Computed values

Calculations on ScMgIr$_{2}$ (space group Fm$\bar{3}$m, no. 225) with r2SCAN yield a shear modulus of 81 GPa and a Young's modulus of 210 GPa.
Calculations on Cu$_{3}$TiTe$_{3}$I (space group R3m, no. 160) with r2SCAN+rVV10 yield a shear modulus of 21 GPa and a Young's modulus of 51 GPa.
Calculations on NbMoSi (space group Fmmm, no. 69) with PBEsol yield a shear modulus of 111 GPa and a Young's modulus of 287 GPa.
Calculations on Tl$_{2}$CuO$_{4}$ (space group I4$_{1}$/a, no. 88) with r2SCAN+U yield a shear modulus of 32 GPa and a Young's modulus of 86 GPa.
Calculations on Sr$_{4}$Be$_{2}$Al$_{6}$O$_{3}$(BO$_{3}$)$_{8}$ (space group R32, no. 155) with r2SCAN yield a shear modulus of 23 GPa and a Young's modulus of 63 GPa.
With r2SCAN, we obtain for KNaGa2BiSb7 (space group Pmn21) a shear modulus of 15 GPa and a Young's modulus of 38 GPa.
Calculations on Re$_{3}$Ir (space group P6$_{3}$/mmc, no. 194) with r2SCAN yield a shear modulus of 216 GPa and a Young's modulus of 545 GPa.
Calculations on HfGeO4 (space group I41/a) with r2SCAN+rVV10 yield a shear modulus of 107 GPa and a Young's modulus of 279 GPa.
Calculations on ZnTe (space group F-43m) with r2SCAN+rVV10 yield a shear modulus of 25 GPa and a Young's modulus of 65 GPa. Experimentally, ZnTe (F-43m) has a shear modulus of 23.5 GPa and a Young's modulus of 61.1 GPa.
Calculations on Cs$_{2}$BiSb (space group P2$_{1}$/c, no. 14) with r2SCAN+rVV10 yield a shear modulus of 4 GPa and a Young's modulus of 11 GPa.
With r2SCAN+rVV10, we obtain for AgMgBe2AlTe5 (space group P1) a shear modulus of 23 GPa and a Young's modulus of 60 GPa.
With r2SCAN, we obtain for BaPbAl$_{4}$O$_{8}$ (space group Ama2, no. 40) a shear modulus of 41 GPa and a Young's modulus of 104 GPa.
With r2SCAN, we obtain for VO$_{2}$F (space group P6$_{3}$/m, no. 176) a shear modulus of 18 GPa and a Young's modulus of 43 GPa.
Calculations on Bi$_{3}$Mg$_{6}$InAl$_{2}$Te$_{6}$ (space group P31m, no. 157) with r2SCAN+rVV10 yield a shear modulus of 16 GPa and a Young's modulus of 42 GPa.
With r2SCAN, we obtain for LiFeAs (space group I$\bar{4}$m2, no. 119) a shear modulus of 38 GPa and a Young's modulus of 94 GPa.
With r2SCAN, we obtain for TaNbN$_{2}$ (space group P6$_{3}$/mmc, no. 194) a shear modulus of 238 GPa and a Young's modulus of 582 GPa.